1. monoclinic zirconia, manganese incorporated on the zirconium sublattice, charge 0, spin 3/2, about C1 symmetry, nucleus: O with 1 Mn at 1.85 Å and 2 Zr at 2.10 Å, 1.85 Å from the atom with the most spin: HSE06 hybrid DFT principal ¹⁷O hyperfine value (smallest in size) -3.80 MHz, principal ¹⁷O hyperfine value (middle in size) -7.12 MHz, principal ¹⁷O hyperfine value (largest in size) 13.4 MHz, core-polarization part of the isotropic ¹⁷O hyperfine coupling -2.81 MHz